DFT results

| Formula | Space group | Method | Result |
|---|---|---|---|
| CoF3 | P3121 | r2SCAN+U | electron density-of-states effective mass 35 m0; effective density of states for electrons at T = 300 K 5.1e+21 cm⁻³; CB1–CB2 separation within the CBM spin channel 0.00 eV; valence-band hole effective mass 20 m0; hole density-of-states effective mass 27 m0; effective density of states in the valence band at 300 K 3.5e+21 cm⁻³ |
| FeRbIO6 | P312 | r2SCAN | electron density-of-states effective mass 17 m0; effective density of states for electrons at T = 300 K 1.7e+21 cm⁻³; CB1–CB2 separation within the CBM spin channel 0.00 eV; energy separation to the opposite-spin conduction band minimum 0.31 eV; valence-band hole effective mass 4.7 m0; hole density-of-states effective mass 5.9 m0 |
| CaBiF6 | R-3 | r2SCAN | electron density-of-states effective mass 9.0 m0; effective density of states for electrons at T = 300 K 6.7e+20 cm⁻³; hole density-of-states effective mass 28 m0; effective density of states in the valence band at 300 K 3.7e+21 cm⁻³; VB1–VB2 splitting in the spin channel of the VBM 2.29 eV |
| TaCa5N4F2 | Amm2 | r2SCAN | electron density-of-states effective mass 1.0 m0; effective density of states for electrons at T = 300 K 2.6e+19 cm⁻³; CB1–CB2 separation within the CBM spin channel 0.48 eV; valence-band hole effective mass 2.1 m0; hole density-of-states effective mass 2.0 m0; effective density of states in the valence band at 300 K 7.1e+19 cm⁻³ |
| Cs8Br3Cl4 | C2/m | r2SCAN+rVV10 | electron density-of-states effective mass 0.86 m0; effective density of states for electrons at T = 300 K 2e+19 cm⁻³; CB1–CB2 separation within the CBM spin channel 0.45 eV; valence-band hole effective mass 3.0 m0; hole density-of-states effective mass 4.5 m0; effective density of states in the valence band at 300 K 2.4e+20 cm⁻³ |
| Rb2Fe2Br7 | P1 | r2SCAN+U+rVV10 | electron density-of-states effective mass 16 m0; effective density of states for electrons at T = 300 K 1.7e+21 cm⁻³; CB1–CB2 separation within the CBM spin channel 0.04 eV; hole density-of-states effective mass 15 m0; effective density of states in the valence band at 300 K 1.5e+21 cm⁻³; VB1–VB2 splitting in the spin channel of the VBM 0.53 eV |
| Na3Co2PdO6 | C2 | r2SCAN+U | electron density-of-states effective mass 4.5 m0; effective density of states for electrons at T = 300 K 2.4e+20 cm⁻³; CB1–CB2 separation within the CBM spin channel 0.03 eV; valence-band hole effective mass 24 m0; hole density-of-states effective mass 23 m0; effective density of states in the valence band at 300 K 2.7e+21 cm⁻³ |
| PuRhSc2O8 | Cmmm | r2SCAN | electron density-of-states effective mass 8.8 m0; effective density of states for electrons at T = 300 K 6.6e+20 cm⁻³; CB1–CB2 separation within the CBM spin channel 0.20 eV; valence-band hole effective mass 6.1 m0; hole density-of-states effective mass 6.6 m0; effective density of states in the valence band at 300 K 4.3e+20 cm⁻³ |
| V2RuKO8 | C2/m | r2SCAN | electron density-of-states effective mass 4.5 m0; effective density of states for electrons at T = 300 K 2.4e+20 cm⁻³; CB1–CB2 separation within the CBM spin channel 0.20 eV; valence-band hole effective mass 5.9 m0; hole density-of-states effective mass 8.2 m0; effective density of states in the valence band at 300 K 5.9e+20 cm⁻³ |
| AmK4F10 | C2/m | r2SCAN | electron density-of-states effective mass 27 m0; effective density of states for electrons at T = 300 K 3.5e+21 cm⁻³; CB1–CB2 separation within the CBM spin channel 0.00 eV; hole density-of-states effective mass 18 m0; effective density of states in the valence band at 300 K 1.8e+21 cm⁻³; VB1–VB2 splitting in the spin channel of the VBM 0.52 eV |
| NbBa5N4F2 | Amm2 | r2SCAN | electron density-of-states effective mass 1.0 m0; effective density of states for electrons at T = 300 K 2.7e+19 cm⁻³; CB1–CB2 separation within the CBM spin channel 0.31 eV; valence-band hole effective mass 3.3 m0; hole density-of-states effective mass 4.8 m0; effective density of states in the valence band at 300 K 2.7e+20 cm⁻³ |
| Mg3BiRb2F12 | R-3m | r2SCAN | electron density-of-states effective mass 11 m0; effective density of states for electrons at T = 300 K 9.7e+20 cm⁻³; hole density-of-states effective mass 23 m0; effective density of states in the valence band at 300 K 2.8e+21 cm⁻³ |